First-principles data

| crystal | space group | method | DOS near E$_{F}$ (about ±0.4 eV) [states/eV per atom] | spin polarization near the Fermi level [%] | largest local magnetic moment (spin contribution) [μB] |
|---|---|---|---|---|---|
| hexagonal Fe$_{2}$Mn$_{3}$Si$_{3}$ | P6$_{3}$/mcm, hexagonal | optB88-vdW | 0.901 | -32.61 | 2.690 |